crystal, theory, shortest nearest-neighbour distance across the interface [Å], interface dipole potential step ΔV [eV]
hexagonal Ta5N6(0001)/tetragonal strontium disulfide (001) junction, r2SCAN+rVV10, 2.35, -1.83
Fe2P-type palladium silicide (11-21)/monoclinic ditellurium pentoxide (001) junction, r2SCAN+rVV10, 1.68, -0.419